Simulation summary

Formula & Symmetry & Case & Functional & Remark & Result \\
\hline
ferroelectric orthorhombic HfO$_{2}$ & - & strontium at the hafnium position adjacent to fluorine at the oxygen position (Sr$_{\mathrm{Hf}}$–F$_{\mathrm{O}}$), charge 0, spin 1/2, on the O site with 3 Hf at a mean 2.10 Å, about C1 symmetry & DD-PBE0 on HSE06 geometries & this charge is never the stable one; the electron may be partly the host's own & total spin-up minus spin-down population of the F atoms 0.00 electrons; total spin-up minus spin-down population of the Hf atoms -0.02 electrons; total spin-up minus spin-down population of the O atoms 1.00 electrons; total spin-up minus spin-down population of the Sr atoms 0.02 electrons \\
amorphous LaAlO$_{3}$ network & - & reaction La-O + H2 → La-H + H-O of one molecule with one La-O bond, at one 2.64 Å bond picked as typical, with the attacked La bonded to 7 O, and the leaving O to 2 Al and 1 La at angles of 92° and 113° to the bond & transition-state theory on r²SCAN+rVV10 & not checked against measurements; a learned potential made the glass; other bonds change too; the search is unsure in glasses with a metal; the attacked bond doesn't fully break; no tunnelling or back reaction & intrinsic rate constant at 400 °C with the molecule in place at the bond (log10 of the value in s⁻¹) -0.3; log₁₀ k$_{eff}$ (effective rate per bond in s⁻¹, equilibrium with 1 bar gas, 400 °C) -7.7; intrinsic rate constant at 900 °C with the molecule in place at the bond (log10 of the value in s⁻¹) 5.1; log₁₀ k$_{eff}$ (effective rate per bond in s⁻¹, equilibrium with 1 bar gas, 900 °C) -1.5 \\
bare Ru(0001) & - & Ni atom (bonded to 4 C, and to 3 Ru of the surface) of intact adsorbed NiCp2, coverage 0.99 per nm² & PBEsol ΔSCF on r²SCAN+rVV10 geometries & its lab check passed, but had no case like this; partly dissociated, with a bond stretched by over 18%; its calibration, in a metal, may not carry over; less sure for a transition metal in a compound & Ni 2p3/2 binding energy (referenced to the Fermi level, calibrated to one measured line) 852.57 eV \\
zirconium boride ZrB$_{2}$ & P6/mmm, No. 191 & one O atom captured by the Zr monovacancy, O next to 2 B & PBEsol on rescaled r²SCAN geometries & not checked against measurements & binding energy of interstitial oxygen to the vacancy excluding ZPE (positive for attraction) 1.91 eV; zero-point-corrected vacancy binding energy E$_{bind}$ of interstitial O (ZPE from r2SCAN, positive when binding is favorable) 1.94 eV \\
tantalum nitride Ta$_{4}$N$_{5}$ & I4/m, No. 87 & one C atom captured by the N monovacancy, the lowest of the inequivalent N sites, C next to 5 Ta & r2SCAN meta-GGA & not checked against measurements & binding energy of interstitial carbon to the vacancy excluding ZPE (positive for attraction) 4.56 eV; E$_{bind}$(C_i–vacancy) incl. ZPE (attraction positive) 4.57 eV \\
adsorbed Ru monomer on Au(111) stretched biaxially by 3% & - & - & DFT (PBEsol) & not checked against measurements; the adatom is metastable, as it's lower once it enters or rearranges the surface; probably depends on the cell's size & surface exchange barrier 0.280 eV \\
Si$_{3}$N$_{4}$(0001) (beta phase) with surface concentrations of 6.0 × 10¹⁴ F/cm² and 6.0 × 10¹⁴ NH/cm² & - & etch step (*N)2(*NH)SiF + Cl(g) → (*N)2SiClF + *NH• (Cl• breaking the Si-N back bond (to *NH), from the Si side), 1.50 nm² cell & r²SCAN+rVV10 & the gas has taken charge in one state, which semilocal DFT tends to put too low; without the halogen atom's spin-orbit coupling & zero-point vibrational energy correction to the adsorption energy before reaction 0.01 eV \\
amorphous form of Ga$_{2}$O$_{3}$ & - & nearest metal to an H on metal at interstitial H (charge -1) & HSE06 on r²SCAN geometries & such values missed their lab check; a learned potential made the glass; some sites aren't minima in HSE06; some sites include a lasting rearrangement of the glass; most sites probably have a lower form & absolute ⁷¹Ga C_Q (mean of 33 sites where that metal is Ga) 25.2 MHz; lowest absolute value of e²qQ/h (C_Q) for ⁷¹Ga among 33 such sites occupied by gallium 6.7 MHz; max abs(C_Q) of ⁷¹Ga for 33 sites with Ga as that atom 47.4 MHz; 1σ spread of the ⁷¹Ga NQCC (C_Q, absolute value) across 33 Ga-occupied sites 9.8 MHz; ⁷¹Ga mean absolute C_Q over 18 sites bonded to 3 O and 1 H 25.0 MHz; ⁷¹Ga mean absolute C_Q over 12 sites bonded to 4 O and 1 H 26.0 MHz \\